{"formula": "Li₂CuSn₂", "case": "film, in (001) orientation,, thickness ≈ 10 Å, Ag substituted for the outermost Li", "xc": "HISS", "remark": "doubtful", "density of states N(E) averaged over approximately EF ± 0.2 eV [states/eV per atom]": 0.340}
{"formula": "InAl4P4As", "sg": "Imm2", "xc": "HSEsol+SOC", "theoretical smallest direct gap [eV]": 1.852}
{"formula": "BeCN₂ (100) surface", "sg": "I4̄m2, no. 119", "case": "d_slab = 14.8 Å", "xc": "hybrid DFT (HSE06)", "theoretical Eg [eV]": 5.2}
{"formula": "RhPdNiAl (110) surface", "sg": "F4̄3m, no. 216", "case": "d_slab = 4.2 Å", "xc": "hybrid DFT (HSE06)", "theoretical Eg [eV]": 0.0}